Relaxed structures from a DFT study of interstitial H at the perfect screw dislocation in InP (F-43m)

They can include metastable forms and reference structures, such as a clean host or a free molecule. Learned potentials proposed many of the starting structures, and made any amorphous part.

The defect in the dipole's cell (HIn288P288, charge -1), relaxed in r2SCAN:
577
Lattice="22.1075 -20.4519 2.0873 21.4886 20.4519 -2.0897 0 0 16.707" pbc="T T T"
In 31.32 10.639 -1.016
P 14.4 9.719 -0.809
P 28.896 9.84 -0.794
In 14.394 7.166 -0.713
P 26.497 6.42 -0.604
P 21.65 9.804 -0.572
In 16.806 10.591 -0.641
In 24.059 10.676 -0.613
P 16.807 13.147 -0.61
In 26.46 14.114 -0.637
P 19.252 6.373 -0.549
In 21.659 7.246 -0.526
P 24.052 13.236 -0.539
In 19.208 14.024 -0.509
In 19.281 3.821 -0.391
P 19.19 16.578 -0.346
In 21.585 17.466 -0.321
In 35.306 0.378 0.038
In 42.365 0.419 0.024
P 21.494 20.012 -0.022
In 6.021 0.501 0.108
P 26.753 -3.797 0.393
In 14.696 -3.078 0.408
P 5.917 3.04 0.416
In 29.171 -2.918 0.482
In 31.171 0.606 0.495
In 37.437 3.774 0.479
P 12.345 -4.049 0.738
P 35.044 2.88 0.697
In 8.325 3.851 0.676
P 31.638 -7.211 0.844
In 12.283 -6.568 0.822
P 8.329 6.417 0.778
In 32.556 7.224 0.928
P 10.752 9.774 1.007
P 32.551 9.791 1.037
In 10.748 7.212 1.124
P 9.836 -7.251 1.189
In 34.051 -6.407 1.248
P 34.018 -3.842 1.333
P 30.112 6.51 1.262
In 13.182 10.566 1.25
In 27.69 10.707 1.32
P 13.23 2.887 1.373
In 30.139 3.977 1.353
P 15.619 6.329 1.409
P 27.694 13.271 1.415
P 11.148 -0.615 1.518
In 18.028 7.198 1.524
In 25.283 7.279 1.484
P 18.023 9.755 1.461
P 25.279 9.84 1.463
In 20.43 10.63 1.519
In 15.595 13.983 1.477
P 4.944 -3.78 1.645
In 7.341 -2.875 1.565
P 27.751 3.013 1.636
In 15.629 3.773 1.574
P 22.874 6.405 1.568
P 20.422 13.186 1.575
In 22.826 14.064 1.569
In 36.44 -3.064 1.654
P 20.491 2.965 1.728
In 22.893 3.848 1.718
P 22.797 16.617 1.746
In 13.457 0.379 1.997
In 20.581 0.419 2.04
In 27.688 0.442 1.965
P 18.191 -0.47 2.099
P 36.394 -0.523 2.127
P 25.312 -0.418 2.054
In 38.781 0.386 2.145
In 2.382 0.46 2.084
P 7.238 -0.354 2.172
P 20.808 -17.484 2.411
In 23.206 -16.597 2.415
P 23.098 -3.837 2.379
In 18.28 -3.019 2.376
In 25.502 -2.952 2.429
P 15.881 -3.896 2.522
P 38.674 2.929 2.527
In 4.718 3.88 2.522
P 23.184 -14.042 2.565
In 18.338 -13.252 2.613
In 25.591 -13.171 2.642
In 20.739 -9.821 2.612
P 20.728 -7.265 2.554
In 23.136 -6.389 2.558
P 15.93 -14.116 2.727
P 18.331 -10.693 2.671
P 25.593 -10.61 2.666
P 28.008 -7.171 2.71
In 15.892 -6.451 2.664
P 30.458 -3.738 2.688
In 11.036 -3.02 2.697
In 28.001 -9.73 2.805
P 9.552 3.123 2.835
In 13.485 -9.86 2.891
P 13.488 -7.303 2.925
In 30.432 -6.313 2.887
In 33.793 3.8 2.88
P 33.785 6.367 2.975
In 9.485 0.589 3.088
In 31.33 10.673 3.161
P 35.304 -7.339 3.308
In 8.626 -6.33 3.32
In 31.193 0.683 3.31
P 11.986 6.34 3.263
In 11.989 3.771 3.387
In 28.891 7.321 3.381
P 14.396 9.734 3.377
P 28.901 9.876 3.392
P 8.663 -3.755 3.518
In 32.844 -3.003 3.479
P 31.346 3.22 3.462
In 14.401 7.178 3.471
In 16.807 10.591 3.539
In 26.458 14.103 3.534
P 19.243 6.355 3.631
P 26.49 6.442 3.57
P 21.647 9.793 3.606
In 24.056 10.668 3.565
P 16.807 13.146 3.575
P 24.051 13.226 3.637
P 37.701 -3.918 3.712
P 16.852 2.916 3.713
In 26.512 3.882 3.696
In 21.651 7.235 3.65
In 19.21 14.024 3.673
In 40.091 -3.027 3.848
In 3.706 -2.946 3.78
P 24.107 3.009 3.821
In 19.261 3.797 3.791
P 19.187 16.578 3.841
In 21.581 17.469 3.864
P 21.777 -0.447 4.143
P 28.962 -0.346 4.087
In 16.89 0.379 4.127
In 24.146 0.462 4.118
P 14.452 -0.489 4.244
P 40.047 -0.481 4.165
P 3.537 -0.412 4.163
In 42.421 0.42 4.188
In 5.908 0.459 4.247
P 21.49 20.014 4.183
In 35.264 0.388 4.275
In 21.888 -2.991 4.446
P 24.426 -17.447 4.485
In 19.586 -16.643 4.53
P 19.491 -3.876 4.474
In 19.519 -6.428 4.64
P 26.737 -3.779 4.568
In 14.633 -3.034 4.584
P 5.943 3.021 4.595
P 19.56 -14.085 4.686
P 26.803 -14.017 4.736
In 21.965 -13.208 4.662
P 21.959 -10.649 4.704
In 24.369 -9.775 4.741
P 17.115 -7.301 4.738
P 24.36 -7.217 4.667
In 29.138 -2.867 4.651
P 32.937 -0.6 4.691
In 37.439 3.777 4.665
In 17.121 -9.856 4.775
In 26.771 -6.336 4.764
In 14.716 -13.273 4.851
In 29.212 -13.165 4.92
P 14.716 -10.719 4.937
P 29.212 -10.611 4.91
P 12.192 -3.776 4.888
P 35.041 2.898 4.878
In 8.326 3.965 4.897
P 31.64 -7.247 5.018
In 12.23 -6.37 4.991
P 8.316 6.496 4.968
In 31.635 -9.805 5.14
In 32.539 7.228 5.108
P 10.755 9.784 5.185
P 32.546 9.794 5.21
In 10.756 7.225 5.298
P 9.832 -7.21 5.37
In 34.087 -6.557 5.387
P 34.151 -4.038 5.439
In 13.181 10.575 5.449
P 30.1 6.498 5.455
In 27.677 10.714 5.504
P 13.213 2.825 5.587
In 30.082 3.949 5.565
P 15.612 6.307 5.591
P 18.022 9.748 5.64
P 25.272 9.835 5.644
P 27.675 13.268 5.6
In 7.365 -2.919 5.718
P 22.868 6.406 5.747
In 18.022 7.189 5.703
In 25.276 7.275 5.667
In 20.431 10.626 5.697
In 15.591 13.982 5.661
In 22.834 14.067 5.746
P 4.952 -3.796 5.817
In 36.502 -3.081 5.813
P 27.695 3.053 5.808
In 15.616 3.744 5.766
P 20.428 13.185 5.753
P 20.493 2.964 5.904
In 22.895 3.851 5.897
P 22.81 16.622 5.922
In 9.459 0.553 6.04
In 27.722 0.504 6.11
P 18.183 -0.483 6.2
P 36.558 -0.547 6.225
P 25.34 -0.398 6.225
In 20.564 0.416 6.188
P 7.12 -0.412 6.301
In 38.891 0.391 6.295
In 2.386 0.458 6.305
In 13.352 0.343 6.432
In 18.265 -3.026 6.537
P 20.815 -17.487 6.59
In 23.21 -16.602 6.591
P 23.101 -3.831 6.565
In 25.501 -2.933 6.613
P 23.186 -14.047 6.742
P 20.73 -7.261 6.739
In 23.138 -6.385 6.74
P 15.869 -3.909 6.655
P 38.687 2.922 6.7
In 4.716 3.879 6.675
In 18.338 -13.249 6.794
In 25.592 -13.173 6.821
P 25.584 -10.618 6.841
In 20.74 -9.818 6.794
In 15.889 -6.463 6.825
P 30.406 -3.803 6.818
P 15.931 -14.114 6.916
P 18.332 -10.689 6.857
P 27.988 -7.205 6.879
In 13.48 -9.86 7.03
In 27.998 -9.761 6.977
P 13.476 -7.302 7.022
P 32.926 -0.605 6.954
P 9.542 2.988 6.966
In 33.727 3.777 7.05
In 30.407 -6.359 7.05
In 11.041 -3.127 7.13
P 33.763 6.35 7.147
In 31.32 10.652 7.343
In 32.838 -3.131 7.395
P 11.971 6.34 7.438
P 35.295 -7.331 7.523
In 8.605 -6.348 7.514
In 11.941 3.775 7.54
P 11.148 -0.611 7.611
P 31.308 3.045 7.573
In 14.394 7.165 7.647
In 28.876 7.334 7.555
P 14.399 9.72 7.556
P 28.888 9.88 7.572
P 8.613 -3.79 7.733
In 16.806 10.591 7.718
In 24.061 10.677 7.746
In 26.462 14.112 7.724
P 19.255 6.372 7.811
P 26.484 6.44 7.755
In 21.662 7.245 7.834
P 21.652 9.803 7.788
P 16.805 13.146 7.756
P 24.054 13.235 7.82
In 19.208 14.022 7.848
P 37.694 -3.92 7.91
P 16.887 2.93 7.898
In 26.502 3.881 7.908
In 40.081 -3.028 8.034
In 3.721 -2.936 7.953
P 24.097 3.006 8.006
In 19.284 3.82 7.97
P 19.187 16.575 8.018
In 21.582 17.462 8.038
P 28.843 -0.437 8.213
In 35.125 0.323 8.187
P 21.744 -0.438 8.321
In 17.098 0.402 8.305
In 24.133 0.456 8.285
P 21.492 20.007 8.347
P 14.766 -0.534 8.398
P 40.012 -0.487 8.382
P 3.627 -0.397 8.351
In 42.385 0.417 8.387
In 31.163 0.593 8.391
In 6.025 0.501 8.466
P 19.472 -3.868 8.649
In 21.875 -2.984 8.624
P 24.422 -17.446 8.667
In 19.592 -16.639 8.708
P 26.726 -3.807 8.738
In 21.967 -13.211 8.837
P 24.355 -7.229 8.845
In 19.506 -6.424 8.818
In 14.698 -3.075 8.765
In 29.139 -2.935 8.823
P 5.92 3.039 8.772
In 37.392 3.735 8.822
P 19.563 -14.085 8.862
P 26.806 -14.017 8.915
P 21.958 -10.656 8.881
In 24.366 -9.784 8.92
P 17.097 -7.293 8.918
In 26.765 -6.358 8.939
In 14.691 -13.264 9.029
In 17.104 -9.854 8.954
P 34.99 2.821 9.008
In 8.328 3.853 9.031
In 29.208 -13.146 9.13
P 14.688 -10.696 9.113
P 29.212 -10.595 9.099
P 12.347 -4.044 9.093
P 8.331 6.418 9.133
P 31.632 -7.234 9.191
In 12.285 -6.562 9.178
In 31.641 -9.794 9.321
In 32.55 7.228 9.288
P 10.752 9.78 9.364
P 32.55 9.793 9.392
P 9.837 -7.241 9.545
In 34.044 -6.423 9.549
In 10.749 7.217 9.479
P 34.048 -3.86 9.561
P 30.108 6.51 9.61
In 13.173 10.598 9.602
P 13.231 2.89 9.729
In 30.125 3.974 9.684
In 27.69 10.711 9.698
P 15.618 6.335 9.77
P 18.022 9.758 9.82
P 25.279 9.843 9.826
P 27.695 13.273 9.779
In 15.574 14.014 9.823
In 7.343 -2.875 9.922
P 11.148 -0.613 9.873
In 15.629 3.777 9.933
P 22.875 6.406 9.93
In 18.028 7.202 9.881
In 25.283 7.283 9.852
In 20.429 10.632 9.876
P 20.419 13.188 9.935
In 22.824 14.063 9.927
P 4.945 -3.781 10.004
In 36.45 -3.03 9.97
P 27.741 3.014 9.971
P 20.496 2.964 10.09
In 22.898 3.849 10.087
P 22.792 16.616 10.106
P 36.285 -0.499 10.338
In 27.7 0.442 10.304
P 25.318 -0.419 10.399
In 13.457 0.382 10.354
In 20.585 0.419 10.414
In 38.696 0.375 10.444
In 2.379 0.457 10.446
P 18.194 -0.47 10.463
P 7.24 -0.354 10.53
P 23.1 -3.838 10.734
In 18.282 -3.019 10.735
P 20.808 -17.488 10.772
In 23.206 -16.599 10.773
In 25.506 -2.952 10.789
P 23.181 -14.045 10.922
P 20.726 -7.27 10.909
In 23.133 -6.39 10.914
P 15.882 -3.896 10.878
P 38.639 2.915 10.874
In 4.718 3.88 10.877
In 18.322 -13.268 10.966
In 25.587 -13.176 10.997
P 18.325 -10.706 11.025
P 25.586 -10.617 11.02
In 20.733 -9.828 10.967
In 15.893 -6.452 11.021
P 30.445 -3.783 10.982
P 15.912 -14.145 11.075
P 27.996 -7.188 11.059
In 11.037 -3.018 11.053
In 13.485 -9.861 11.248
In 27.994 -9.741 11.159
In 30.418 -6.334 11.23
In 31.328 0.583 11.214
P 9.554 3.126 11.19
In 33.773 3.765 11.215
P 13.489 -7.304 11.28
P 33.781 6.339 11.319
In 9.486 0.591 11.443
In 31.331 10.663 11.521
In 32.855 -2.974 11.625
P 11.985 6.348 11.619
P 35.28 -7.3 11.654
In 8.628 -6.329 11.68
P 31.348 3.097 11.719
In 11.989 3.778 11.742
P 14.386 9.759 11.731
In 14.396 7.199 11.824
In 28.913 7.282 11.755
P 28.908 9.847 11.757
P 8.664 -3.754 11.875
P 26.5 6.432 11.929
In 16.798 10.611 11.89
In 24.055 10.668 11.925
P 16.788 13.168 11.923
In 26.457 14.103 11.895
P 19.244 6.355 11.986
In 21.651 7.236 12.008
P 21.646 9.794 11.963
P 24.05 13.226 11.994
In 19.195 14.037 12.024
P 37.663 -3.884 12.065
In 3.702 -2.948 12.137
P 16.853 2.916 12.068
In 19.262 3.798 12.149
In 26.535 3.872 12.052
In 40.062 -3.017 12.197
P 24.127 3.002 12.182
P 19.164 16.592 12.192
In 21.564 17.472 12.216
P 29.078 -0.328 12.342
P 39.976 -0.47 12.489
P 3.536 -0.413 12.522
P 21.811 -0.443 12.508
In 35.097 0.299 12.544
In 16.889 0.379 12.485
In 42.368 0.416 12.533
In 24.194 0.453 12.489
P 21.464 20.019 12.523
P 14.451 -0.49 12.599
In 5.907 0.459 12.604
P 32.825 -0.719 12.666
P 24.426 -17.449 12.842
P 19.499 -3.876 12.83
In 21.898 -2.99 12.805
In 19.556 -16.654 12.88
P 26.774 -3.771 12.913
In 14.632 -3.036 12.939
P 5.944 3.021 12.95
P 19.548 -14.094 13.039
In 21.955 -13.213 13.015
P 24.366 -7.215 13.02
In 19.52 -6.43 12.995
In 29.189 -2.841 12.951
In 37.391 3.745 13.019
P 26.805 -14.017 13.091
P 21.956 -10.653 13.058
In 17.118 -9.863 13.128
In 24.366 -9.774 13.095
P 17.116 -7.306 13.092
In 26.779 -6.328 13.114
In 14.707 -13.29 13.202
P 12.192 -3.78 13.242
P 35.001 2.84 13.216
In 29.213 -13.161 13.274
P 14.714 -10.733 13.29
P 29.214 -10.607 13.264
In 12.23 -6.375 13.347
In 8.326 3.969 13.252
P 8.318 6.501 13.323
P 31.643 -7.231 13.369
In 31.635 -9.786 13.495
In 32.547 7.194 13.462
P 10.753 9.798 13.542
P 32.546 9.767 13.564
P 9.832 -7.219 13.727
In 34.083 -6.483 13.745
P 34.101 -3.962 13.747
In 10.756 7.237 13.653
P 30.135 6.38 13.8
In 13.173 10.609 13.805
P 13.211 2.826 13.938
In 30.156 3.793 13.91
P 15.609 6.312 13.937
In 27.681 10.701 13.858
In 25.282 7.266 14.023
P 18.018 9.755 13.985
P 25.275 9.827 13.998
In 20.426 10.632 14.047
P 27.676 13.257 13.954
In 15.577 14.003 14.015
In 7.364 -2.92 14.072
In 15.612 3.747 14.116
P 22.872 6.403 14.101
In 18.018 7.195 14.052
P 20.423 13.191 14.1
In 22.829 14.071 14.097
P 4.952 -3.795 14.173
In 36.451 -3.04 14.176
P 27.728 3.029 14.159
In 22.906 3.847 14.249
P 20.501 2.963 14.257
P 22.805 16.627 14.268
In 27.866 0.484 14.424
In 9.459 0.554 14.394
In 20.576 0.415 14.541
P 18.192 -0.484 14.552
P 36.452 -0.495 14.571
P 25.444 -0.393 14.581
In 38.813 0.382 14.632
P 7.121 -0.413 14.655
In 2.366 0.458 14.652
H 32.958 -0.255 14.822
In 13.348 0.343 14.784
P 20.798 -17.489 14.937
In 23.197 -16.606 14.94
P 23.126 -3.825 14.918
In 18.267 -3.028 14.89
P 15.87 -3.913 15.008
In 25.535 -2.933 14.959
P 38.673 2.922 15.049
In 4.712 3.88 15.026
P 23.183 -14.049 15.093
In 18.323 -13.26 15.147
In 20.737 -9.82 15.148
P 20.736 -7.261 15.093
In 23.145 -6.381 15.093
In 25.589 -13.172 15.172
P 18.329 -10.697 15.21
P 25.587 -10.615 15.194
P 27.997 -7.195 15.232
In 15.888 -6.468 15.178
P 30.422 -3.774 15.173
P 15.918 -14.137 15.268
In 28 -9.752 15.329
P 9.542 2.989 15.319
In 13.477 -9.873 15.383
P 13.475 -7.313 15.375
In 30.414 -6.331 15.399
In 33.747 3.729 15.412
In 11.04 -3.13 15.483
P 33.767 6.316 15.507
In 32.857 -3.141 15.791
P 11.97 6.341 15.788
P 35.274 -7.29 15.89
In 8.605 -6.353 15.867
In 11.94 3.776 15.892
In 28.902 7.283 15.88
P 11.146 -0.614 15.963
P 31.349 2.948 16.009
P 8.612 -3.794 16.086
P 33.072 -0.649 16.193
P 16.885 2.929 16.245
P 37.665 -3.896 16.265
In 3.717 -2.932 16.303
In 26.527 3.859 16.26
In 40.06 -3.017 16.392
P 24.114 3.001 16.356
P 28.917 -0.417 16.627
In 17.095 0.401 16.65
In 24.173 0.45 16.617
P 14.764 -0.537 16.747
P 39.982 -0.472 16.721
P 3.621 -0.393 16.695
P 21.772 -0.436 16.665
P 24.417 -17.444 17.015
P 19.479 -3.866 17
In 21.883 -2.982 16.97
In 19.578 -16.641 17.056
P 19.561 -14.085 17.214
In 21.966 -13.21 17.188
P 21.962 -10.653 17.233
P 24.364 -7.223 17.199
In 19.507 -6.423 17.169
P 26.806 -14.015 17.267
In 17.102 -9.856 17.306
In 24.37 -9.779 17.272
P 17.098 -7.294 17.27
In 26.775 -6.348 17.292
In 14.688 -13.275 17.38
In 29.208 -13.14 17.483
P 14.686 -10.704 17.466
P 29.215 -10.587 17.453
In 31.641 -9.776 17.677
